Simulation summary

scattering in proportion to the density of states in r²SCAN with spin-orbit coupling gives LiTl5Ag4S10 in I-4, #82 (temperature: 300) a thermoelectric power of the undoped compound at 300 K, with relaxation time inversely proportional to the density of states of -162 μV/K.